DFT results

1. tetragonal Ag2TlSe2 in I4/mmm, #139: DFT-LDA (remark: doubtful: it includes the strain energy of another functional's geometry) energy of formation -0.04 eV/atom
2. tetragonal Na2CdSiS4 in I-42m, #121: DFT-LDA (remark: doubtful: it includes the strain energy of another functional's geometry) energy of formation -0.94 eV/atom
3. NiWS4 in P2/c: DFT (PBEsol) energy of formation -0.43 eV/atom
4. TiNb4N5 in C2/m: DFT (PBEsol) energy of formation -1.37 eV/atom
5. orthorhombic MgSiB4 in Cmmm, #65: optB88-vdW (remark: doubtful: it includes the strain energy of another functional's geometry) energy of formation 0.17 eV/atom
6. Cd3Mg2Se4Te in Imm2: SevenNet-l3i5+D3(BJ) (machine-learned potential) energy of formation -0.77 eV/atom
7. hexagonal Ti3ZrBi2P2 in P-6m2, #187, P3m1 chemical order, 23% hetero-pairs: r²SCAN-L (remark: doubtful: it includes the strain energy of another functional's geometry) energy of formation -0.83 eV/atom
8. hexagonal iron telluride in P63/mmc, #194: DFT (PBEsol) energy of formation 0.00 eV/atom
9. HfTiFe3As2 in R3m: hybrid DFT (HSE06) energy of formation -0.14 eV/atom
10. triclinic InSbSe4 in P1, #1: MACE-MPA-0 (machine-learned potential) (remark: doubtful: it includes the strain energy of another functional's geometry) energy of formation -0.24 eV/atom
11. BaSrLaTaO6 in Cm: DFT (PBEsol) energy of formation -3.20 eV/atom
12. rhombohedral Li2CsAsI6 in R-3, #148: hybrid DFT (HSE06) energy of formation -1.02 eV/atom